Formula & Case & Functional & Remark & Result \\
\hline
amorphous mixed oxide of indium, gallium and zinc in the atomic proportions 1:3:6 & Ga atom (with a share of the trapped electrons; neighbours O at 1.88, 1.90 and 1.90 Å; nearest metal Ga at 2.39 Å; 1.27 Å from the defect) at an O vacancy with one H 3.7 Å away (charge -1; as H on metal; the missing O was bonded to 1 Ga and 3 Zn; the metals nearest to the vacant site are Ga at 1.3 Å, Ga at 1.7 Å, Zn at 2.3 Å, Zn at 3.3 Å and Zn at 3.4 Å) & LAK ΔSCF on r2SCAN geometries & not checked against measurements; a learned potential made the glass; metals trap two of the electrons, and in HSE06 such forms are almost never as stable as charge +1; without the cell's charged background, about 0.2 eV higher per unit of positive charge & core-level Ga 2p binding-energy shift (relative to its element's mean in the defect-free film) -0.49 eV \\
Mo(PF3)3(a) → Mo(PF3)2(a) + PF3(a) at the Si-terminated Mo5Si3(110) surface & - & rev-vdW-DF2 & this method puts whole depositions too far uphill & reaction energy (each species adsorbed separately) 0.19 eV \\
zinc-blende ZnSe & Sn incorporated on the Zn sublattice (Sn_Zn), charge +2, atom: Sn with 4 Se at 2.56 Å, part of the defect & r2SCAN ΔSCF & such values missed their lab check, which had only other elements & initial-state part of the Sn 3d shift (relative to Sn on Zn's site at charge 0) 2.37 eV \\
gaseous MoCl2(PMe3) & name: dichloro(trimethylphosphine)molybdenum & binary-encounter-Bethe (BEB) theory on G0W0 levels//ωB97X-D3(BJ) & not checked against measurements & electron-impact ionization rate coefficient (Maxwellian electrons, kT = 2 eV) 1.3e-15 m³/s; electron-impact ionization rate coefficient (Maxwellian electrons, kT = 3 eV) 8.5e-15 m³/s; electron-impact ionization rate coefficient (Maxwellian electrons, kT = 5 eV) 4.7e-14 m³/s; electron-impact ionization rate coefficient (Maxwellian electrons, kT = 10 eV) 2.2e-13 m³/s \\
silicon vacancy close to the Si(111)/SiO2 interface & 4.9 Å into the Si from interface 1, at a site bonded to 4 Si & TASK & one site in one model; a nearby site is lower; a lower state of another sort isn't counted; the same calculation in HSE06 missed its lab check & effective correlation energy U (charge +1) 0.21 eV; effective correlation energy U (charge 0) 0.94 eV \\
hexagonal La2O3 & complex of Si incorporated on the La sublattice and an O self-interstitial (Si_La–O_i), charge 0, spin 1/2, about C1 symmetry, nucleus: La with 7 O at 2.37 to 2.72 Å, 2.49 Å from the atom with the most spin & DD-PBE0 on HSE06 geometries & this charge is never the stable one & net spin on the atom (in its Voronoi cell) 0.018 electrons \\
5-atom palladium cluster on the (111) surface of aluminum & lowest form found, unreacted with the surface & r2SCAN+rVV10 & this method missed its lab check; a larger cell may hold a lower, longer shape; rests on an intact structure that is metastable against reacting with the surface & binding energy per atom against isolated adatoms (positive if bound) 0.22 eV; energy to detach one atom as an isolated adatom 0.33 eV; binding energy per atom against free atoms (positive if bound) 4.81 eV; energy to split into adsorbed clusters of 3 and 2 atoms 0.45 eV \\
O_i defect in amorphous In-Ga-Zn oxide, cation ratio In:Ga:Zn = 2:1:2 & at a site where it rests at charge 0 as a peroxide ion, with O bonded to Zn at 1.94 Å, Zn at 1.95 Å, and O bonded to Ga at 1.90 Å, Zn at 2.10 Å & DD-PBE0 & a learned potential made the glass; not checked against measurements, and a related check on crystals missed; a single hole may be bound too weakly; one site in one model; includes a lasting rearrangement of the glass; a lower form of another sort isn't counted & transition level below conduction band (0/-1) 0.50 eV \\
β-ZrF4(100) with one added ZrF4 unit & reaction Zr(NMe3)2* + 4 F* → ZrF4(NMe3)2(g) at the added Zr atom (originally bonded to 6 F), 1.54 nm² cell & HSE06-D3(BJ)//r2SCAN+rVV10 & not checked against measurements & desorption energy of the etch product 2.16 eV \\
amorphous mixed oxide of indium, gallium and zinc in the atomic proportions 1:4:1 & O atom (bonded to 2 Ga and 1 Zn; to 2 Ga and 2 Zn without the defect; 2.71 Å from the defect) at interstitial H (charge -1; as a hydroxyl; nearest metals Ga at 2.5 Å, Ga at 2.5 Å, Ga at 2.7 Å, Ga at 2.9 Å and Zn at 2.9 Å) & r²SCAN & such values missed their lab check; a learned potential made the glass; metals trap two of the electrons, and in HSE06 such forms are almost never as stable as charge +1; includes a lasting rearrangement of the glass & quadrupole coupling C_Q of ¹⁷O 5.71 MHz; field-gradient asymmetry η 0.82 \\
zircon-type HfSiO4 & vanadium incorporated on the Hf sublattice, charge 0, spin 1/2, about D2d symmetry & DD-PBE0 on HSE06 geometries & - & net spin on all the Hf atoms 0.00 electrons; net spin on all the O atoms -0.06 electrons; net spin on all the Si atoms 0.00 electrons; net spin on all the V atoms 1.05 electrons \\
amorphous In-Ga-Zn oxide (In:Ga:Zn = 3:2:1) & O atom (neighbours Ga at 1.81 Å (which has 4 O), Zn at 1.94 Å (3 O), In at 2.09 Å (5 O); 2.86 Å from the defect) at an O vacancy (charge 0; the missing O was bonded to 1 Ga and 3 Zn; nearest metals Zn at 1.6 Å, Ga at 1.7 Å, Zn at 2.3 Å, Zn at 2.5 Å and In at 3.2 Å) & LAK ΔSCF on r2SCAN geometries & not checked against measurements; a learned potential made the glass & core-level O 1s binding-energy shift (relative to its element's mean in the defect-free film) 0.12 eV \\
gas-phase dissociative ionization e⁻ + ZnHPh → ZnH + Ph⁺ + 2 e⁻ & - & CCSD(T)//ωB97X-D3(BJ) & not checked against measurements & thermochemical threshold energy at 0 K 12.00 eV \\
amorphous Ga-Zn oxide (Ga:Zn = 1:2) & O atom (bonded to 4 Zn; 2.82 Å from the defect) at an O vacancy holding one H (charge +1; as H on metal; the missing O was bonded to 1 Ga and 3 Zn; nearest metals Ga at 1.8 Å, Zn at 2.0 Å, Zn at 2.3 Å, Zn at 3.1 Å and Ga at 3.4 Å) & r²SCAN & not checked against measurements; a learned potential made the glass; includes a lasting rearrangement of the glass; without the cell's charged background, about 0.2 eV higher per unit of positive charge; with the core hole its sign may differ & initial-state O 1s binding-energy shift (relative to its element's mean in the defect-free film) 0.04 eV; initial-state O 1s binding-energy shift (relative to the same atom without the defect) 0.19 eV \\
unfunctionalized RuAl(110) & ordered monolayer of the sulfonic acid C18H38O3S (R-SO3H → RSO3* + ½ H2, R = octadecyl), 3.19 molecules per nm², 2 per cell & optB88-vdW on rev-vdW-DF2 geometries & not checked against measurements; r2SCAN+rVV10's magnetism here may be an artefact & reaction energy per molecule (from the uncoated surface and the gas, negative if favourable) -3.78 eV \\
amorphous mixed oxide of indium, gallium and zinc in the atomic proportions 2:1:1 & O vacancy holding one H (charge 0; as H on metal; the missing O was bonded to 1 In, 1 Ga and 1 Zn; nearest metals Ga at 1.7 Å, Zn at 1.9 Å, In at 2.5 Å, In at 3.7 Å and In at 3.9 Å) & HSE06 on r2SCAN geometries & not checked against measurements; a learned potential made the glass; it may ionize in a larger cell; this form is never the stable one in HSE06 & standard deviation of the whole ESR pattern from In, Ga and H hyperfine splittings 795.2 mT; standard deviation of the whole ESR pattern from In, Ga and H hyperfine splittings (without the nucleus that adds most) 22.9 mT; participation ratio of the spin (as a share of a cell of about 170 atoms) 0.020 \\